DFT results

- Pd5Cu4 (space group I4/mmm, #139), neutral V(Pd) center (next to 6 Cu and 6 Pd), 27-site supercell, μ_Cu at the Cu-rich limit: BEEF-vdW (remark: doubtful: it includes the strain energy of another functional's geometry) ΔE_f 0.6 eV
- Al4PAs3 (space group P3m1): PET-OMat-S (machine-learned potential) G_H 41.31 GPa, VRH-averaged elastic modulus E 103.2 GPa, elastic constant C11 128.3 GPa, elastic constant C12 44.85 GPa, elastic constant C13 31.21 GPa, elastic constant C33 145.2 GPa
- BaTiO3 (space group P21/m), Y substituting for Ba, 1 in 6: r2SCAN+D3(BJ)-ATM cell spin magnetic moment 1 Bohr magnetons, largest atomic spin magnetic moment 0.424 Bohr magnetons
- Nb2GaC (space group R3m, #160), neutral V(C) center, 28-atom cell, chemical potentials of the pure elements: PET-OMat-S (machine-learned potential) ΔE_f 2.3 eV
- LaYO3 (space group P6/mmm, #191), S(O) center, 1/18 substitution: r2SCAN0 calculated max. energy gap near E_F 3.997 eV, calculated energy gap between occupied and unoccupied states 3.997 eV
- Co8Au (001) (space group I4/mmm, #139), slab thickness = 7.1 Å: HSE06 (remark: doubtful: the cells may be in different spin or electronic states, so their differences needn't come from the stated change) net magnetic moment μ 1.7 Bohr magnetons per atom
- RuCo3 (11-20) (space group P-6m2, #187), slab thickness = 6.4 Å: optPBE-vdW WF 4.7 eV
- Hf2ZrC3 (110) (space group I4/mmm, #139), slab thickness = 9.3 Å: optB88-vdW DOS near E_F (about ±0.2 eV) 0.158 states/eV per atom
- OsTlOCl4 (space group C2/m), sheet, 1 layer: rVV10 WF 6.6 eV
- ordered Sn0.125Ge0.875Se (space group Pm, #6), neutral V(Ge) center (site 1 of 7), simulation box of 32 atoms: LDA (remark: doubtful: the cells may differ in a second way, such as a distortion that only some of them made, so their differences needn't come from the stated change) calculated energy gap between occupied and unoccupied states 0.000 eV
- BaAg2GeS4 (001) (space group I222, #23), slab thickness = 8.0 Å: HSE06 E_vac − E_VBM 6.0 eV
- Rb2LiVBr6 (space group P-3m1, #164), neutral v(Br) center, simulation box of 30 atoms: LDA DOS near E_F (about ±0.4 eV) 0.409 states/eV per atom, spin polarization near the Fermi level 100 %, cell spin magnetic moment 7 Bohr magnetons, largest atomic spin magnetic moment 2.348 Bohr magnetons